Computed values

r2SCAN+SOC predicts that a neutral Pd-on-Zr antisite (12-fold site) in Zr6PdTe2 in P31m (27-atom cell, from the pure elements) (remark: doubtful: it includes the strain energy of another functional's geometry) has a defect formation energy of 0.38 eV. PBEsol gives Al substituting for Ga (site 3 of 3) in Ca2Zn3Ga4Si in C222 (1 in 12) a substitution energy of 0.31 eV. PBEsol predicts that La10Sn3Sb3 in P-62m has a density of states within about 0.4 eV of the Fermi level of 1.073 states/eV per atom. r2SCAN+D3(BJ) predicts that the neutral point defect Se(i) in Hf3Sn2Se5Te5 in P1 (30-atom cell) has a largest shift of a host atom of 2.600 Å. r2SCAN predicts that the point defect Te(P) (next to 4 In) in In2Ga5P3Sb4 in Cm (1 in 9) (remark: doubtful) has a substitution energy of 0.58 eV. r2SCAN predicts that the neutral point defect Al(Cu) (next to 4 Al and 8 Pt) in RuPt4Cu2Al in P4/mmm (32-atom cell, from the pure elements) has a defect formation energy of -1.73 eV. PBEsol predicts that Ba2PtNi in R3m (remark: without LO-TO splitting) has a top optical phonon of 190 cm⁻¹. PBEsol predicts that the point defect Rh(Ge) (site 2 of 2) in Ge-III (1 in 24) has a lattice constant a of 5.987 Å, a lattice constant c of 6.545 Å, a mean distance from the doped site to its 4 nearest neighbours of 2.469 Å and a change in volume per atom of -3.747 %.